{"compound": "Cl on O's site in amorphous InGaZnO4", "system": "at an O site originally bonded to Ga at 1.92 Å, Zn at 1.94 Å, Zn at 1.99 Å, Zn at 2.06 Å", "method": "DFT-HSE06", "remark": "a learned potential made the glass; not checked against measurements; one site in one model", "(+/-) thermodynamic transition level below the conduction band edge [eV]": -1.18}
{"compound": "amorphous SiO2 with 4.1 OH per nm²", "system": "reaction O-H* + O-Si(SiCl3)Cl2* → (O)2Si(SiCl3)Cl* + HCl (later ligand exchange; following O-H* + Si2Cl6 → O-Si(SiCl3)Cl2* + HCl; the grafted Si is bonded to one O of the surface; SiCl3 = trichlorosilyl), 1.45 nm² cell", "method": "transition-state theory on ωB97M-V//r²SCAN+rVV10", "remark": "r2SCAN+rVV10 missed its lab check on barriers; may be largely strain; one patch of a glass that a learned potential made", "log10 of k in 1/s for the activated step at a temperature of 100 °C": -10.5, "log10 of k in 1/s for the activated step at a temperature of 200 °C": -5.8, "log10 of k in 1/s for the activated step at a temperature of 300 °C": -2.7, "log10 of k in 1/s for the activated step at a temperature of 400 °C": -0.6}
{"compound": "prereaction complex for gas-phase formation of MoO2(CH3O)I and HI from MoO2I2 and CH3OH by protonolysis", "system": "singlet spin state", "method": "ωB97X-D3(BJ)", "Mo–I distance (bond broken in the reaction) [Å]": 2.64, "bond order (Mayer) of the Mo–I bond broken on going from reactants to products": 1.00, "H–O distance (bond broken in the reaction) [Å]": 0.97, "bond order (Mayer) of the H–O bond broken on going from reactants to products": 0.94, "molybdenum–oxygen distance for the bond that the reaction forms [Å]": 2.40, "Mayer bond order for the molybdenum–oxygen bond established in the course of the reaction": 0.25}
{"compound": "reaction CCHC* → CHC* + C* on Ru(0001) precovered with 3.9 CO per nm²", "system": "surface cell area 1.02 nm²", "method": "rev-vdW-DF2", "remark": "not checked against measurements", "ΔE_r (each adsorbed species calculated separately) [eV]": -0.16}